DFT results

- gas-phase dissociation Zn(allyl)Cl⁺ → ZnCl⁺ + allyl: ωB97M-V//ωB97X-D3(BJ) (remark: not checked against measurements) ΔE of dissociation at 0 K 2.79 eV
- gas-phase dissociation ZnCl(OMe)⁺ → ZnCl⁺ + OCH3: ωB97M-V//ωB97X-D3(BJ) (remark: not checked against measurements) ΔE of dissociation at 0 K 2.58 eV
- the gas-phase dissociation SnCl3(SMe)⁻ → SnCl3 + SMe⁻: ωB97M-V//ωB97X-D3(BJ) (remark: not checked against measurements) ΔE of dissociation at 0 K 3.05 eV
- gas-phase dissociation BMeCl⁻ → BMe + Cl⁻: ωB97M-V//ωB97X-D3(BJ) (remark: not checked against measurements) ΔE of dissociation at 0 K 1.09 eV
- the gas-phase dissociation AsH2(NEt2)⁺ → AsH(NEt2)⁺ + H: ωB97M-V//ωB97X-D3(BJ) (remark: not checked against measurements; the ion is at best metastable) ΔE of dissociation at 0 K 1.84 eV
- Cl⁻ formation from gas-phase YCl3(CO)⁻ by neutral loss of YCl2(CO): ωB97M-V//ωB97X-D3(BJ) (remark: not checked against measurements) ΔE of dissociation at 0 K 3.35 eV
- the gas-phase dissociation Mo(NtBu)Cl⁺ → Mo(NtBu)⁺ + Cl: ωB97M-V//ωB97X-D3(BJ) (remark: not checked against measurements) ΔE of dissociation at 0 K 3.67 eV
- gas-phase dissociation AlMe2⁺ → AlMe⁺ + CH3: ωB97M-V//ωB97X-D3(BJ) (remark: not checked against measurements) ΔE of dissociation at 0 K 3.51 eV